{"formula": "tetragonal tantalum trialuminide", "sg": "I4/mmm, no. 139", "case": "V_Al–C_i complex, vacancy on the 2b Al site, D022 structure", "xc": "RPBE", "remark": "not checked against measurements", "ΔEf relative to the most stable C site (Al-rich limit set by E_f = 0 for a native defect) [eV]": 0.71, "ΔEf relative to the most stable C site (Ta-rich limit set by E_f = 0 for a native defect) [eV]": 0.04, "formation energy above that of the most favorable C site, for chemical potentials at the middle of their allowed range [eV]": 0.37}
{"formula": "bare Rh(111)", "case": "ordered monolayer of the sulfonic acid C8H18O3S (R-SO3H → RSO3* + ½ H2, R = octyl), 3.22 molecules per nm², 1 per cell", "xc": "optB88-vdW on rev-vdW-DF2 geometries", "remark": "this kind of calculation missed its lab check; such changes were mostly too negative; noisy by about 0.05 eV", "work function shift relative to the uncoated surface [eV]": -2.20}
{"formula": "zinc-blende cadmium telluride", "case": "V_Cd–V_Cd complex, charge -2, atom: Te with 1 Te at 2.81 Å and 2 Cd at 2.89 Å, 2.1 Å from the defect", "xc": "r2SCAN ΔSCF", "remark": "such values missed their lab check, which had only other elements", "Te 3d BE shift due to initial-state effects, relative to the perfect lattice [eV]": 0.10}
{"formula": "N-decorated O vacancy near the interface of amorphous SiO2 on amorphous InGaZnO4", "case": "3.1 Å into the amorphous InGaZnO4 from interface 2", "xc": "r²SCAN", "remark": "one site in one model; a metastable level in HSE06; the glass itself may hold the carrier; the defect moves or rebonds away from this site; includes a wider rearrangement of the stack; an unsure charge correction; its depth differs with its charge; the same calculation in HSE06 missed its lab check", "E(+4/+3) − EV, with EV of amorphous InGaZnO4 [eV]": 1.49}
{"formula": "α-cristobalite SiO2(101) with 4.9 single silanols per nm²", "case": "band of the bend of OH bonded to Si (mixed with the Si-O stretch of OH bonded to Hf and Si; motion of the slab's own bonds; one mode per cell) at the reacting site after the step O-Hf(OMe)3* + H2S → O-Hf(OMe)2(SH)* + MeOH (earlier: Hf(OMe)4 monomer binds at O-H and loses OMe as MeOH), 1.6 nm² cell", "xc": "GGA-PBEsol", "remark": "such values missed their lab check in r2SCAN+rVV10; the product may have lower forms; less sure, as it couples to atoms that were held", "harmonic frequency [cm^-1]": 843}
{"formula": "cubic aluminum", "sg": "Fm-3m, no. 225", "case": "defect pair of ruthenium and off-center fluorine, each replacing one aluminum atom,, 108-site supercell, 3.42 Å apart, on lattice sites 2.82 Å apart, sharing 1 host neighbour, F beside 3 Al", "xc": "PBEsol on rescaled r2SCAN geometries", "remark": "the same calculation in r2SCAN missed its lab check on indium's pairs in Cu and Ag; may include binding to the vacancy beside F; may not be converged with the k-mesh", "binding energy (positive for attraction) [eV]": -0.022}
{"formula": "Ru(CO)5* → Ru(CO)4* + CO* on H-precovered, Al-terminated RuAl(100) (16.1 H/nm²)", "case": "1.61 nm² cell", "xc": "RPBE//rev-vdW-DF2", "forward activation barrier from the adsorbed reactant [eV]": 0.25, "ΔETS relative to the clean surface (gas-phase reference for both) [eV]": 0.30}
{"formula": "interstitial H near the interface of amorphous Al2O3 on ZnO(11-20)", "case": "5.5 Å into the ZnO from interface 1, bonded to 1 O at charge +1, bonded to 3 Zn at charge -1, Fermi level at the VBM of ZnO, against H2 molecules", "xc": "HSE", "remark": "one site in one model; not checked against measurements", "formation energy, charge state +1 [eV]": -1.66, "formation energy, charge state 0 [eV]": 2.60, "formation energy, charge state -1 [eV]": 4.65}
{"formula": "clean (110) surface of molybdenum", "case": "band of the rock of CH2 bonded to C and S (mixed with the rock of CH3 bonded to C; one mode per cell) at the reacting site after the step EtSH → SEt* + H* (EtSH dissociates at a bond to H), 1.1 nm² cell", "xc": "GGA-PBEsol", "remark": "not checked against measurements; the product may have lower forms", "per-cell infrared absorption intensity for light polarized normal to the surface [km/mol]": 0.0}
{"formula": "α-alumina", "sg": "R-3c, no. 167", "case": "V_O–Ge_Al complex, net spin 1 μB at charge -2 and 0 μB at charge -3", "xc": "HISS", "remark": "the same atoms are lower as another defect; a lower electronic state was found; such barriers missed their lab check, and real ones can be far lower", "height of the crossing point above the initial-state minimum in the configuration coordinate diagram, electron capture at q = -2 [eV]": 0.01, "Marcus electron-capture barrier, q = -2 [eV]": 0.01}
{"formula": "reaction Ti(N(CH3)2)4(g) + SiH3N(CH3)2(g) → TiSi(s) + HN(CH3)2(g) + 4 CH3NCH2(g) + 3 H2(g)", "xc": "ωB97M(2) with measured sublimation enthalpies and rev-vdW-DF2's formation energy of the solid", "remark": "the same calculation in ωB97M-V missed its lab check", "ΔH_298K for the reaction [eV]": 4.38}
{"formula": "Ta4N5", "sg": "I4/m", "case": "Zn on Ta's site, rich limits set by the pure elements or spontaneous vacancies, ignoring other compounds", "xc": "RPBE on r2SCAN geometries", "remark": "not checked against measurements", "heat of solution of bulk zinc at the Ta-rich limit [eV]": 2.79, "heat of solution of bulk zinc at the N-rich limit [eV]": 1.02}